Within r²SCAN, monoclinic SrBON (P21/c, No. 14) is found to have an energy of formation of -2.18 eV per atom. orthorhombic MgInBr3 (Cmcm, No. 63) was studied in HSE06, where its calculated band gap equals 3.34 eV. hexagonal Ti2Sn (P63/mmc, No. 194) was studied in r2SCAN+rVV10, where its calculated band gap equals 0.00 eV. Within r²SCAN, monoclinic MgAg5Zn4 (P21, No. 4) is found to have a net moment of 0.00 μB per atom. Ag7(PO4)Te2 (R3) was studied in HSE06, where its calculated least direct gap equals 1.77 eV, its calculated band gap with spin-orbit coupling equals 1.48 eV, its density equals 5.79 g/cm³ and its energy above competing phases equals 106 meV/atom. Within r2SCAN+D4, trigonal CdGa2Ge2Te2Br2 (P-3m1, No. 164) is found to have a density of 5.27 g/cm³ and an energy above competing phases of 2 meV/atom. Within a learned potential, on a structure that the potential relaxed and DFT didn't, cubic Ni3Be3Si4 (Im-3m, No. 229) is found to have a volume by a learned potential, on a structure that it relaxed and DFT didn't of 11.79 Å³ per atom, a formation energy by a learned potential, on a structure that it relaxed and DFT didn't of -0.137 eV per atom and an energy above rivals by a learned potential, on a structure that it relaxed and DFT didn't of 206 meV per atom. tetragonal Hg2SiTe4 (I-4, No. 82) was studied in r2SCAN+rVV10, where its density equals 6.95 g/cm³, its energy above competing phases equals -20 meV/atom and its cohesive energy equals 2.48 eV/atom.